r²SCAN ΔSCF on r²SCAN+rVV10 geometries run on bare NiSi(010), in the setting Pnma, whose b is the shortest axis, Cl atom (in Cl2HSi; bonded to Si) of reacted SiHCl3 (split into Cl2HSi (on Ni and Si) and Cl (on Si)), coverage 0.89 per nm² (remark: not checked against measurements; the thin slab distorts; the surface is metastable, as it has a lower form; other products may be lower) finished: core-level Cl 2p3/2 binding-energy shift (relative to Cl bonded to Si in gaseous SiHCl3, after adding the adsorbate-free surface's work function) = -2.36 eV, initial-state part of the Cl 2p3/2 shift (relative to Cl bonded to Si in gaseous SiHCl3, after adding the adsorbate-free surface's work function) = -0.07 eV, final-state (screening) part of the Cl 2p3/2 shift (relative to Cl bonded to Si in gaseous SiHCl3, after adding the adsorbate-free surface's work function) = -2.29 eV